Calculated properties

DD-RSH-CAM run on α-germanium monotelluride (space group R3m), Au at the Ge position finished: distance between Au and its nearest neighbor Te in the -1 charge state = 2.79 Å, off-centre displacement of the Au atom at charge -1 = 0.30 Å